formula, symmetry, case, method, remark, result
monoclinic Lu₂Ge₂O₇, C2/m, F interstitial defect, r2SCAN, -, volume change on inserting one F atom -0.6 Å³; change in the cell's net magnetic moment due to a single fluorine interstitial 0.99 μ_B
Gd3Sb5O12, I-43m, -, r2SCAN, the magnetic order is undecided, maximum magnetic moment on an individual atom 6.86 μ_B; saturation magnetic polarisation Js 0.25 T; magnetic energy difference ΔE = E_other − EFM (lowest-energy other order) -1 meV per magnetic atom